- clean Ru(0001) surface, reaction Ru(EtCp)2 → C14H17Ru* + H* (by C-H scission; Ru(EtCp)2 = bis(ethylcyclopentadienyl)ruthenium) at a full inhibitor layer of aniline (bound by aniline → C6H6N* + ½ H2; 1.9 per nm²), surface cell area 1.57 nm²: r2SCAN+rVV10 reacting C···H separation at the transition state 1.45 Å, reacting H···Ru separation at the transition state 1.67 Å, reacting C···Ru separation at the transition state 2.12 Å
- clean W(110) surface, reaction HfCp(OMe)3 → C8H13HfO3* + H* (by C-H scission; HfCp(OMe)3 = (cyclopentadienyl)trimethoxohafnium) at a full inhibitor layer of acetylacetone (enol) (bound by Hacac → C5H7O2* + ½ H2; 2.7 per nm²), surface cell area 1.48 nm²: r2SCAN+rVV10 reacting C···H separation at the transition state 1.54 Å, reacting H···W separation at the transition state 2.24 Å, reacting C···W separation at the transition state 2.23 Å
- bare Cu(111), reaction HfCp(NMe2)3 → C11H22HfN3* + H* (by C-H scission; HfCp(NMe2)3 = (cyclopentadienyl)tris(dimethylamido)hafnium) at a full inhibitor layer of butanethiol (bound by BuSH → C4H9S* + ½ H2; 6.1 per nm²), less one molecule per cell,, 1.48 nm² cell: r2SCAN+rVV10 (remark: a surface atom is drawn up, over an unknown barrier; an unconfirmed saddle) reacting C···H separation at the transition state 2.42 Å, reacting H···Cu separation at the transition state 1.60 Å, reacting C···Cu separation at the transition state 3.91 Å
- clean Mo(110) surface, reaction MoO2(acac)2 → C10H13MoO6* + H* (by C-H scission; MoO2(acac)2 = bis(acetylacetonato)dioxomolybdenum) at a full inhibitor layer of bis(dimethylamino)dimethylsilane (bound by SiMe2(NMe2)2 → SiC6H17N2* + ½ H2; 2.0 per nm²), surface cell area 1.54 nm²: r2SCAN+rVV10 (remark: the inhibitors move aside, over an unknown barrier) reacting C···H separation at the transition state 1.54 Å, reacting H···Mo separation at the transition state 1.89 Å, reacting C···Mo separation at the transition state 2.63 Å
- clean Co(0001) surface, reaction Hf(NMe2)4 → C8H23HfN4* + H* (by C-H scission; Hf(NMe2)4 = tetrakis(dimethylamido)hafnium) at a full inhibitor layer of aniline (bound by aniline → C6H6N* + ½ H2; 2.0 per nm²), surface cell area 1.47 nm²: r2SCAN+rVV10 (remark: an unconfirmed saddle; the inhibitors move aside, over an unknown barrier) reacting C···H separation at the transition state 1.52 Å, reacting H···Co separation at the transition state 1.89 Å, reacting C···Co separation at the transition state 3.23 Å
- bare Pt(111), reaction Ru(tmm)(CO)3 → C7H5O3Ru* + H* (by C-H scission; Ru(tmm)(CO)3 = tricarbonyl(trimethylenemethane)ruthenium) at a full inhibitor layer of trimethoxy(propyl)silane (bound by Si(nPr)(OMe)3 → SiC6H15O3* + ½ H2; 1.8 per nm²), 1.67 nm² cell: r2SCAN+rVV10 (remark: an unconfirmed saddle) reacting C···H separation at the transition state 1.72 Å, reacting H···Pt separation at the transition state 2.36 Å, reacting C···Pt separation at the transition state 1.97 Å